Calculated properties

## aphthitalite (K3NaS2O8), (0001)-oriented surface, outermost layer half a plane of Na, subsurface K
r²SCAN results
filled surface-state level above Ev: 0.17 eV
tensile surface stress τ averaged over in-plane directions: -0.4 N/m

## VGaO4(010) (No. 63), outermost layer half a plane of Ga, subsurface 2 O
r²SCAN results
filled surface-state level above Ev: 0.14 eV
lowest empty surface level below the bottom of the conduction band: 0.19 eV
tensile surface stress τ averaged over in-plane directions: -2.7 N/m